Calculated properties

* orthorhombic yttrium fluoride (YF$_3$) [Pnma, orthorhombic], (010)-oriented surface, film thickness 3.5 Å: PBE0@PBE VBM depth below vacuum 11.4 eV
* Cd2SSe [P3m1], (11-20) surface, 4.2 Å film: PBEsol VBM depth below vacuum 6.0 eV
* brookite TiO$_2$ [Pbca, orthorhombic], (010)-oriented surface, film thickness 4.6 Å: PBEsol VBM depth below vacuum 8.1 eV [experimental value: TiO2 (phase not stated): ionisation energy 7.3 eV]
* tetragonal magnesium zinc sulfide (Mg$_3$ZnS$_4$) [P4/mmm, tetragonal], (110)-oriented surface, film thickness 10.2 Å: RPBE VBM depth below vacuum 5.1 eV
* HfTiO4 [P2/c], (001) surface, 10.1 Å film: PBEsol VBM depth below vacuum 6.1 eV
* In3As2Sb [I-4m2], (100) surface, 6.6 Å film: PBEsol VBM depth below vacuum 4.7 eV
* BiSb$_3$Te$_4$Se$_2$, ultrathin sheet: HSE06 VBM depth below vacuum 5.5 eV
* tin selenide (SnSe$_2$), ultrathin sheet: HSEsol VBM depth below vacuum 6.5 eV
* Pb4TeSSe2 (110) surface [P4mm], film 12.3 angstroms in thickness: r2SCAN VBM depth below vacuum 4.5 eV
* monoclinic hafnium tin sulfide (HfSnS$_4$) [C2/m, monoclinic], ultrathin sheet, 2-layer stack: rev-vdW-DF2 VBM depth below vacuum 6.7 eV
* trigonal Mg$_2$SSe [P3m1, trigonal], (11-20)-oriented surface, film thickness 4.1 Å: PBE VBM depth below vacuum 6.1 eV
* trigonal PtAsBr [P3m1, trigonal], ultrathin sheet, 4-layer stack: PBEsol (remark: doubtful) VBM depth below vacuum 4.2 eV